Computed values

According to LDA, Cs2 Se1 (010) (Fdd2, no. 43) (19.2 Å film) has an electron affinity of 1.26 eV.
At the r²SCAN+rVV10 level, a neutral O_i center in B1 Nb1 Pt1 (Cmcm, no. 63) (30-atom cell, from the pure elements) (remark: doubtful: it includes the strain energy of another functional's geometry) shows a formation energy of 0.60 eV.
According to PBEsol, a neutral Mo_Ta center in a sheet of Mo1 Se4 Ta1 (36-atom cell) has a density of states within about 0.4 eV of the Fermi level of 0.491 states/eV per atom.
At the r²SCAN+rVV10 level, the (110) surface of W3Cr2 (P4/mmm) (6.4 Å film) shows a density of states within about 0.2 eV of the Fermi level of 0.891 states/eV per atom.
At the r²SCAN+D3(BJ) level, a neutral v_Se center (site 2 of 5) in Se10 Sn3 Ta2 (P-1, no. 2) (30-atom cell) shows a mean outward shift of the defect site's first shell of neighbours of 0.326 Å and a largest shift of a host atom of 0.456 Å.
At the LDA level, a Sn_Bi center (site 4 of 4) in ordered Bi2S0.5Te2.5 (P1, no. 1) (1 in 12) shows a calculated gap between filled and empty levels of 0.000 eV.
At the rev-vdW-DF2 level, a neutral v_O center (site 1 of 3) in Ba4 C2 Cu1 Na1 O10 (I-42m, no. 121) (36-atom cell) (remark: doubtful) shows a calculated widest gap near the Fermi level of 1.604 eV.
According to PBEsol, Sr4Zn2As2BiSb (Cm) has a transverse speed of sound in a polycrystal of 2.161 km/s and an elastic Debye temperature of 230.2 K.
At the HISS level, the (110) surface of La2OSe2 (Cmc21) (4.0 Å film) (remark: doubtful: it includes the strain energy of another functional's geometry) shows a surface energy of 0.67 J/m2.
According to PBEsol, the (010) surface of Y6BiSe5 (C2/m) (6.1 Å film) has a work function of 2.82 eV.
At the PET-OMat-S (machine-learned potential) level, ordered Zr0.5Ti1.5CoNiGe2 (Pm, no. 6) shows a bulk modulus of 153 GPa.
According to r2SCAN, Br1 F1 O1 Sn2 (110) (Cmme, no. 67) (10.3 Å film) has an electron affinity of 3.03 eV.
According to r²SCAN+rVV10, an In_Nb center in fergusonite YNbO4 (C2/c, no. 15) (1 in 4) has a net spin moment of the cell of 2 μB and a largest spin moment on one atom of 0.624 μB.
At the r2SCAN level, Ca2 Li3 Sc3 (Amm2, no. 38) shows a density of states within about 0.4 eV of the Fermi level of 1.265 states/eV per atom, a shear modulus (Hill average) of 11.41 GPa, a Young's modulus (Hill average) of 29.93 GPa, a highest zone-centre vibration of the computed cell of 321.4 cm⁻¹, a Poisson's ratio (Hill average) of 0.312 and a longitudinal speed of sound in a polycrystal of 4.745 km/s.
At the r2SCAN level, a neutral Nb vacancy in Nb2F5 (Im-3m) (42-atom cell) (remark: doubtful: the average over energy may be far from the value at the Fermi level itself, and can even change the other way) shows a density of states within about 0.4 eV of the Fermi level of 0.254 states/eV per atom.
According to HSE06, Al2 In1 N3 (Imm2, no. 44) has a formation energy of -0.93 eV/atom.
At the HSE06 level, the (001) surface of Cs2IrOCl5 (Cmcm) (8.6 Å film) shows a largest spin moment on one atom of 0.842 μB.
According to r²SCAN+D3(BJ)-ATM, the (010) surface of InAlTe3 (Cc) (19.3 Å film) has a surface energy of 0.42 J/m2.
According to LDA, the (11-20) surface of InAl3N2As2 (P3m1) (5.5 Å film) (remark: doubtful: it includes the strain energy of another functional's geometry) has a surface energy of 0.80 J/m2.
According to MACE-MPA-0+D3(BJ) (machine-learned potential), Cu1 O1 S1 Y1 (P4/nmm, no. 129) has a volume of 14.8 Å³/atom.
At the PBEsol+DMFT level, Mn1 O6 Sr2 Te1 (100) (I4/m, no. 87) (5.6 Å film) (remark: not the ground state) shows a largest lasting moment of a d shell in the paramagnet of 2.959 μB and a largest instantaneous moment of a d shell of 3.172 μB.
According to Stillinger-Weber (force field), ordered Cd0.8Hg0.2S (010) (Imm2, no. 44) (10.3 Å film) has a surface energy of 0.92 J/m2.
According to r2SCAN, Mg1 Mo2 Rh3 (P4/mmm, no. 123) has a density of states within about 0.4 eV of the Fermi level of 0.618 states/eV per atom.
At the r2SCAN level, Cs1 Rh1 Se2 (11-20) (R3m, no. 160) (5.8 Å film) shows an ionization energy of 3.15 eV.
At the HISS level, C1 Si2 Sn1 (100) (Fmm2, no. 42) (9.2 Å film) shows an ionization energy of 5.39 eV.
At the HSE06 level, an Ag_Zn center in Cu3 Ru1 Zn4 (P4/mmm, no. 123) (1 in 16) shows a substitution energy of 0.71 eV.
At the r2SCAN level, Ir1 Nb1 Sr1 (100) (P4/nmm, no. 129) (11.3 Å film) shows a calculated band gap of 0.00 eV.
At the PBEsol level, Au1 Ba1 Bi1 Se3 (010) (P21/m, no. 11) (8.5 Å film) (remark: doubtful: the cells may differ in a second way, such as a distortion that only some of them made, so their differences needn't come from the stated change) shows an ionization energy of 5.61 eV.
According to PBEsol+SOC, rock-salt GdP (110) (10.0 Å film) has a net magnetic moment of 3.47 μB/atom.
According to r2SCAN, Pb4CdS5 (Immm) has a mean electron effective mass of 0.23 m_e.
At the PBEsol level, Ir2 Mg1 Nb2 (100) (P4/mbm, no. 127) (7.6 Å film) shows a surface energy of 2.70 J/m2.
At the PBEsol level, KMg4Bi3 (R-3m) shows a formation energy of -0.33 eV/atom.